We ran r2SCAN meta-GGA on tetragonal HfO2 (P42/nmc) with cation sites 3.12% occupied by Mg and O sites 1.56% vacant for compensation and 3.12% vacant uncompensated (stress-free, one quasi-random Hf31MgO61 cell) (remark: not checked against measurements; the tetragonal cell is distorted, and is tetragonal only on average; the atoms moved further after the cell was relaxed, which leaves some stress) and found that its pseudocubic lattice parameter, shortest axis is 5.057 Å, its middle pseudocubic lattice parameter is 5.064 Å and its longest pseudocubic lattice constant is 5.170 Å.

When tetragonal (P42/nmc) ZrO2:Sc with Sc at a cation-site fraction of 12.5% and compensating V_O at an O-site fraction of 3.12% (clamped to the polar phase's (111) plane at -2% biaxial strain, in its own lowest orientation, one quasi-random Zr28Sc4O62 cell) is calculated with r2SCAN meta-GGA (remark: not checked against measurements), the pseudocubic lattice parameter, shortest axis is 5.086 Å, the middle pseudocubic lattice parameter is 5.098 Å and the longest pseudocubic lattice constant is 5.179 Å.

We ran r2SCAN meta-GGA on ZrO2 with the monoclinic P21/c structure, Gd acceptors on 12.5% of the cation sublattice, O-site vacancies (3.12%) providing charge compensation (clamped to the polar phase's (001) plane at +2% biaxial strain, in its own lowest orientation, one quasi-random Zr28Gd4O62 cell) (remark: not checked against measurements) and found that its pseudocubic lattice parameter, shortest axis is 5.205 Å, its middle pseudocubic lattice parameter is 5.224 Å and its longest pseudocubic lattice constant is 5.415 Å.

We ran DFT-LDA on monoclinic (P21/c) Hf0.5Zr0.5O2 with Sr on 3.12% of the cation sites and W on 3.12% of the cation sites (stress-free, one quasi-random Hf15Zr15SrWO64 cell) (remark: not checked against measurements) and found that its pseudocubic lattice parameter, shortest axis is 5.078 Å, its middle pseudocubic lattice parameter is 5.174 Å and its longest pseudocubic lattice constant is 5.220 Å.

When Ti-doped polar orthorhombic HfO2 (Pca2₁) with Ti on 12.5% of cation sites (clamped to the polar phase's (111) plane at 0% biaxial strain, in its own lowest orientation, one quasi-random Hf28Ti4O64 cell) is calculated with r2SCAN meta-GGA (remark: not checked against measurements), the pseudocubic lattice parameter, shortest axis is 4.983 Å, the middle pseudocubic lattice parameter is 5.033 Å and the longest pseudocubic lattice constant is 5.244 Å.

We ran r2SCAN meta-GGA on non-polar orthorhombic (Pbcn) HfO2 with C on 3.12% of the anion sites and compensating vacancies on 3.12% of the O sites (stress-free, Hf32C2O60 cell) (remark: not checked against measurements) and found that its pseudocubic lattice parameter, shortest axis is 4.966 Å, its middle pseudocubic lattice parameter is 5.235 Å and its longest pseudocubic lattice constant is 5.704 Å.

When antipolar orthorhombic (Pbca) ZrO2 with Al on 12.5% of the cation sites and compensating vacancies on 3.12% of the O sites, with the dopants clustered on neighbouring sites (stress-free, Zr28Al4O62 cell) is calculated with r²SCAN+rVV10 (remark: not checked against measurements), the pseudocubic lattice parameter, shortest axis is 4.987 Å, the middle pseudocubic lattice parameter is 5.014 Å and the longest pseudocubic lattice constant is 5.221 Å.

When indium-doped HfO2 in the polar Pca2_1 phase, In on 6.25% of cation sites with compensating V_O on 1.56% of O sites (clamped to the polar phase's (111) plane at 0% biaxial strain, in its own lowest orientation, one quasi-random Hf30In2O63 cell) is calculated with DFT (PBEsol) (remark: not checked against measurements), the pseudocubic lattice parameter, shortest axis is 5.028 Å, the middle pseudocubic lattice parameter is 5.058 Å and the longest pseudocubic lattice constant is 5.238 Å.

We ran r²SCAN+rVV10 on vacancy-compensated Ga-doped Hf0.25Zr0.75O2 in the antipolar Pbca structure, 6.25% Ga on cation sites, 1.56% V_O on O sites (stress-free, one quasi-random Zr23Hf7Ga2O63 cell) (remark: not checked against measurements) and found that its pseudocubic lattice parameter, shortest axis is 5.014 Å, its middle pseudocubic lattice parameter is 5.075 Å and its longest pseudocubic lattice constant is 5.229 Å.

We ran DFT (PBEsol) on vacancy-compensated Sc-doped Hf0.5Zr0.5O2 in the antipolar Pbca structure, 12.5% Sc on cation sites, 3.12% V_O on O sites (clamped to the polar phase's (001) plane at 0% biaxial strain, in its own lowest orientation, one quasi-random Hf14Zr14Sc4O62 cell) (remark: not checked against measurements) and found that its pseudocubic lattice parameter, shortest axis is 5.038 Å, its middle pseudocubic lattice parameter is 5.072 Å and its longest pseudocubic lattice constant is 5.209 Å.

We ran r2SCAN meta-GGA on silicon-doped Hf0.25Zr0.75O2, antipolar orthorhombic phase (Pbca), dopant concentration 6.25% of cation sites (stress-free, one quasi-random Zr23Hf7Si2O64 cell) (remark: not checked against measurements) and found that its pseudocubic lattice parameter, shortest axis is 5.019 Å, its middle pseudocubic lattice parameter is 5.087 Å and its longest pseudocubic lattice constant is 5.218 Å.

We ran DFT (PBEsol) on tetragonal ZrO2 (P42/nmc) with cation sites 3.12% occupied by Sr and O sites 1.56% vacant for compensation and 3.12% vacant uncompensated (stress-free, one quasi-random Zr31SrO61 cell) (remark: not checked against measurements; the tetragonal cell has distorted in this method) and found that its pseudocubic lattice parameter, shortest axis is 5.090 Å, its middle pseudocubic lattice parameter is 5.101 Å and its longest pseudocubic lattice constant is 5.168 Å.

We ran DFT (PBEsol) on vacancy-compensated Ga-doped ZrO2 in the antipolar Pbca structure, 6.25% Ga on cation sites, 1.56% V_O on O sites (clamped to the polar phase's (111) plane at +2% biaxial strain, in its own lowest orientation, one quasi-random Zr30Ga2O63 cell) (remark: not checked against measurements) and found that its pseudocubic lattice parameter, shortest axis is 5.060 Å, its middle pseudocubic lattice parameter is 5.110 Å and its longest pseudocubic lattice constant is 5.267 Å.

When oxygen-deficient ferroelectric o-phase HfO2 (Pca2_1), uncompensated, O-site vacancy fraction 3.12% (clamped to the polar phase's (111) plane at 0% biaxial strain, in its own lowest orientation, Hf32O62 cell) is calculated with r²SCAN+rVV10 (remark: not checked against measurements), the pseudocubic lattice parameter, shortest axis is 5.015 Å, the middle pseudocubic lattice parameter is 5.024 Å and the longest pseudocubic lattice constant is 5.229 Å.

We ran DFT (PBEsol) on the tetragonal (P42/nmc) phase of ZrO2 with cation-site Sc on 6.25% of cation sites and anion-site Cl on 3.12% of anion sites (stress-free, one quasi-random Zr30Sc2O62Cl2 cell) (remark: not checked against measurements; the tetragonal cell is distorted, and is tetragonal only on average) and found that its pseudocubic lattice parameter, shortest axis is 5.102 Å, its middle pseudocubic lattice parameter is 5.119 Å and its longest pseudocubic lattice constant is 5.240 Å.

We ran DFT-LDA on cation-anion co-doped Hf0.5Zr0.5O2 (Sc on 3.12% of metal sites, H on 1.56% of anion sites) in the antipolar orthorhombic Pbca phase (stress-free, one quasi-random Zr16Hf15ScO63H cell) (remark: not checked against measurements) and found that its pseudocubic lattice parameter, shortest axis is 4.966 Å, its middle pseudocubic lattice parameter is 5.018 Å and its longest pseudocubic lattice constant is 5.189 Å.